First-principles data

Within RPBE//r2SCAN+rVV10, the etch step (*NH)2(*O)SiF + HF(g) → (*NH)2SiF2 + *OH (HF breaking the Si-O back bond) on amorphous Si2N2O with surface concentrations [NH2] = 1.7 nm⁻², [OH] = 3.4 nm⁻² and [NH] = 3.4 nm⁻² (at the Si initially coordinated to one F (1.59 Å), one O (1.64 Å) and two N (1.69, 1.71 Å), cleavage of its 1.64 Å bond, 1.18 nm² surface cell) (remark: not checked against measurements; one patch of a glass that a learned potential made; one site of one small amorphous model; the surface is metastable, as it has a lower form) is found to have an adsorption energy before reaction (negative if bound) of -0.14 eV and a reaction energy (from the separated reactants to the product, at the best site found) of -0.55 eV.
The reaction AsH3(g) + H* → AsH2* + H2(g) (exchange with a surface group; the two bonds swap partners) at a surface Si atom on hydrogen-passivated silicon (111) surface (periodic cell with a 1.15 nm² cross section) was studied in r2SCAN+rVV10 (remark: not checked against measurements), where its adsorption energy before reaction (negative if bound) equals -0.13 eV, its reaction energy (from the separated reactants to the separated products) equals -0.44 eV, its reaction energy (from the separated reactants to the adsorbed products, before desorption) equals -0.47 eV and its desorption energy of the gaseous product equals 0.03 eV.
The reaction Hf-N-H* + SiH2Cl2 → Hf-N-SiH2Cl* + HCl (next cycle's ligand exchange; following N-H* + HfCl4 → N-HfCl3* + HCl and then N-HfCl3* + NH3 → N-HfCl2(NH2)* + HCl and then N-HfCl2(NH2)* + NH3 → N-HfCl(NH2)2* + HCl and then N-HfCl(NH2)2* + NH3 → N-Hf(NH2)3* + HCl; the grafted Hf is bonded to one N and two NH2 of the surface) on beta-Si3N4 (0001) surface, 6.0 NH2/nm² + 6.0 NH/nm² (1.50 nm² slab cell) was studied in RPBE//r2SCAN+rVV10 (remark: not checked against measurements), where its adsorption energy before reaction (negative if bound) equals -0.83 eV and its reaction energy (from the separated reactants to the separated products, at the best site found) equals 0.05 eV.
The reaction (O)2Hf(NMe2)2* + H2O → (O)2Hf(NMe2)(OH)* + HNMe2 (co-reactant's ligand exchange; following O-H* + Hf(NMe2)4 → O-Hf(NMe2)3* + HNMe2 and then O-H* + O-Hf(NMe2)3* → (O)2Hf(NMe2)2* + HNMe2; the grafted Hf is bonded to four O of the surface) on hydroxylated monoclinic HfO2(-111) with 2.3 terminal and 2.3 bridging OH/nm² (1.31 nm² slab cell) was studied in r2SCAN+rVV10 (remark: not checked against measurements), where its adsorption energy before reaction (negative if bound) equals -1.55 eV, its reaction energy (from the separated reactants to the separated products) equals -0.48 eV, its reaction energy (from the separated reactants to the adsorbed products, before desorption) equals -1.73 eV and its desorption energy of the gaseous product equals 1.25 eV.
Within rev-vdW-DF2//r2SCAN+rVV10, the reaction O-H* + InMe3 → O-InMe2* + CH4 (first ligand exchange) on hydroxylated α-Al2O3(0001), with 15.3 bridging OH per nm² (1.37 nm² cell) (remark: not checked against measurements) is found to have an adsorption energy before reaction (negative if bound) of -1.06 eV, a reaction energy (from the separated reactants to the separated products) of -1.38 eV, a reaction energy (from the separated reactants to the separated products, at the best site found) of -1.45 eV, a reaction energy (from the separated reactants to the adsorbed products, before desorption) of -1.53 eV and a desorption energy of the gaseous product of 0.15 eV.
The reaction Si2H6(g) → Si2H5* + H* (dissociative adsorption; Si2H5 goes to the Ge atom and H to the Si atom) at two bonded surface atoms (bare Si and bare Ge) on otherwise H-covered Si(110) (1.25 nm² cell) was studied in r2SCAN+rVV10 (remark: not checked against measurements), where its adsorption energy before reaction (negative if bound) equals -0.47 eV and its reaction energy (from the separated reactants to the product) equals -2.14 eV.
Within r2SCAN+rVV10, the etch step (*O)3SiF + H2O(g) → (*O)2SiF(OH) + *OH (H2O breaking the Si-O back bond) on fluorine-covered α-cristobalite SiO2(101) at 4.9 F atoms/nm² (periodic slab with a lateral area of 1.63 nm²) (remark: not checked against measurements) is found to have an adsorption energy before reaction (negative if bound) of -0.35 eV, a reaction energy (from the separated reactants to the product) of 0.30 eV and a reaction energy (from the separated reactants to the product, at the best site found) of -0.16 eV.
The reaction C2H4(g) → C2H4* (addition to dangling bonds; one C atom bonds to the bare site) at a bare C atom on otherwise H-saturated 4H-SiC(000-1) (H bonded to a neighbouring C, A = 0.98 nm² per cell) was studied in rev-vdW-DF2//r2SCAN+rVV10 (remark: not checked against measurements), where its adsorption energy before reaction (negative if bound) equals -0.20 eV and its reaction energy (from the separated reactants to the product) equals -0.78 eV.
The etch step HF(g) → F (on 1 W) + H (on 1 O) (HF splitting its H-F bond, starting over W and O) on clean m-WO3(001) (lateral cell area of 1.08 nm²) was studied in rev-vdW-DF2//r2SCAN+rVV10 (remark: not checked against measurements), where its adsorption energy before reaction (negative if bound) equals -0.69 eV and its reaction energy (from the separated reactants to the product) equals -0.32 eV.
The reaction SiMe3(NMe2) → SiMe3* + NMe2* (dissociative adsorption) on Au(111) surface, no adsorbates or surface termination groups (1.16 nm² slab cell) was studied in RPBE//r2SCAN+rVV10 (remark: not checked against measurements), where its adsorption energy before reaction (negative if bound) equals 0.65 eV and its reaction energy (from the separated reactants to the product, at the best site found) equals 2.11 eV.
Within rev-vdW-DF2//r2SCAN+rVV10, the etch step CH3F(g) → CH3 (on 1 Ge) + F (on 1 Ge) (CH3F breaking its C-F bond) on clean germanium (100) surface with buckled Ge-Ge dimers and p(2×2) periodicity (lateral cell area of 1.28 nm²) (remark: not checked against measurements) is found to have an adsorption energy before reaction (negative if bound) of -0.31 eV and a reaction energy (from the separated reactants to the product) of -1.92 eV.
Within r2SCAN+rVV10, the reaction NH3(g) → NH2* + H* (dissociative adsorption; NH2 goes to the Al atom and H to the N atom) at two bonded surface atoms (bare Al and bare N) on unpassivated clean AlN(10-10) surface (1.23 nm² slab cell) (remark: not checked against measurements) is found to have an adsorption energy before reaction (negative if bound) of -1.95 eV and a reaction energy (from the separated reactants to the product) of -2.52 eV.
The reaction GeH4(g) + Cl* → H* + GeH3Cl(g) (exchange with a surface group; the two bonds swap partners) at a surface Si atom on Cl-covered pseudomorphic Si0.75Ge0.25(001)-2×1 with the in-plane lattice of Si, film strain −1.0% (2.36 nm² slab cell) was studied in ωB97M-V//r2SCAN+rVV10 with a CCSD(T) cluster correction (remark: not checked against measurements; one random arrangement of the alloy), where its adsorption energy before reaction (negative if bound) equals -0.14 eV, its reaction energy (from the separated reactants to the separated products) equals 0.24 eV, its reaction energy (from the separated reactants to the adsorbed products, before desorption) equals 0.06 eV and its desorption energy of the gaseous product equals 0.18 eV.
The etch step NF3(g) → F (on 1 Si) + NF2 (near the surface, with no covalent bond to it) (NF3 breaking its N-F bond) on clean Si–Co–Si-terminated CoSi2(111) (lateral cell area of 1.10 nm²) was studied in rev-vdW-DF2//r2SCAN+rVV10 (remark: not checked against measurements), where its adsorption energy before reaction (negative if bound) equals -0.12 eV.
The reaction GeH4(g) → GeH3* + H* (dissociative adsorption) at the two atoms of one dimer (bare Si and bare Si) on clean Si(001)-(2×1) surface with a nearby Sb atom in the nearest equivalent top site without a bond to the reaction site (2.36 nm² slab cell) was studied in RPBE//r2SCAN+rVV10 (remark: not checked against measurements), where its adsorption energy before reaction (negative if bound) equals 0.00 eV and its reaction energy (from the separated reactants to the product) equals -1.85 eV.
The reaction PH3(g) + H* → PH2* + H2(g) (exchange with a surface group; the molecule's H atom bonds to the surface group's H atom, and the rest of the molecule stays on the surface) at a surface P atom on H:In0.5Ga0.5P(001)-2×2 (one H atom per surface dimer, 1.28 nm² supercell) was studied in rev-vdW-DF2//r2SCAN+rVV10 (remark: not checked against measurements; one random arrangement of the alloy), where its adsorption energy before reaction (negative if bound) equals -0.33 eV, its reaction energy (from the separated reactants to the separated products) equals 0.43 eV, its reaction energy (from the separated reactants to the adsorbed products, before desorption) equals 0.39 eV and its desorption energy of the gaseous product equals 0.05 eV.
The reaction NH3(g) → NH2* + H* (dissociative adsorption; NH2 goes to the Ga atom and H to the N atom) at two bonded surface atoms (bare Ga and bare N) on clean GaN(11-20) (1.14 nm² cell) was studied in RPBE//r2SCAN+rVV10 (remark: not checked against measurements), where its adsorption energy before reaction (negative if bound) equals -1.08 eV and its reaction energy (from the separated reactants to the product) equals -0.76 eV.
The etch step *ZrF + HF(g) → *ZrF-F + H (on 1 O) (HF splitting its H-F bond; once the site has reacted with 1 HF) on clean m-ZrO2(-111) (lateral cell area of 1.33 nm²) was studied in HSE06-D3(BJ)//r2SCAN+rVV10 (remark: not checked against measurements), where its adsorption energy before reaction (negative if bound) equals -1.11 eV and its reaction energy (from the separated reactants to the product) equals -1.38 eV.
Within rev-vdW-DF2//r2SCAN+rVV10, the ligand transfer F* + SiHCl(CH3)2 → H* + SiFCl(CH3)2, which hands H to a top In atom (originally bonded to 3 O and 3 F) on fluorinated (111)-oriented slab of bixbyite In2O3 with 3.4 × 10¹⁴ fluorine atoms per cm² (lateral cell area of 1.78 nm²) (remark: not checked against measurements) is found to have an adsorption energy before reaction (negative if bound) of -0.38 eV, a reaction energy (from the separated reactants to the separated products) of 0.08 eV, a reaction energy (from the separated reactants to the adsorbed products, before desorption) of -0.42 eV and a desorption energy of the gaseous product of 0.50 eV.
The reaction PH3(g) → PH2* + H* (dissociative adsorption; PH2 goes to the Si atom and H to the P atom) at the two atoms of one dimer (bare Si and bare P) on clean Si(001)-(2×1) surface (2.36 nm² slab cell) was studied in r2SCAN+rVV10 (remark: not checked against measurements; the adsorbed state is at another site), where its adsorption energy before reaction (negative if bound) equals -1.21 eV.
The reaction CH3(g) + H* → CH4(g) (abstraction by a radical) at a surface C atom on H-covered diamond(001)-2×1 (1.01 nm² slab cell) was studied in rev-vdW-DF2//r2SCAN+rVV10 (remark: not checked against measurements), where its adsorption energy before reaction (negative if bound) equals -0.12 eV, its reaction energy (from the separated reactants to the separated products) equals -0.14 eV, its reaction energy (from the separated reactants to the adsorbed products, before desorption) equals -0.28 eV and its desorption energy of the gaseous product equals 0.14 eV.
Within ωB97M-V//r2SCAN+rVV10, the ligand transfer F* + SiCl4 → Cl* + SiFCl3, which hands Cl to a top Al atom (originally bonded to 5 F) on α-AlF3(01-12) at the pentacoordinated surface site (lateral cell area of 1.92 nm²) (remark: not checked against measurements) is found to have an adsorption energy before reaction (negative if bound) of -0.67 eV and a reaction energy (from the separated reactants to the adsorbed products, before desorption) of -0.64 eV.
Within HSE06-D3(BJ)//r2SCAN+rVV10, the reaction O-H* + HfCl4 → O-HfCl3* + HCl (first ligand exchange) on hydroxylated anatase-phase TiO2 (001), terminal OH site density 4.7 per nm² (1.28 nm² slab cell) (remark: not checked against measurements) is found to have an adsorption energy before reaction (negative if bound) of -1.55 eV, a reaction energy (from the separated reactants to the separated products) of -0.91 eV, a reaction energy (from the separated reactants to the adsorbed products, before desorption) of -1.28 eV and a desorption energy of the gaseous product of 0.37 eV.
Within r2SCAN+rVV10, the reaction RuO4 → RuO3* + O* (dissociative adsorption) on Pt(111) surface, no adsorbates or surface termination groups (1.07 nm² slab cell) (remark: not checked against measurements; a structure isn't fully relaxed; its electronic state is in doubt) is found to have an adsorption energy before reaction (negative if bound) of -2.36 eV.